Calculated properties

DFT (r2SCAN) predicts that Mg3ZnO4 [Pm-3m] has a modulus of rigidity of 119 GPa and an E of 290 GPa.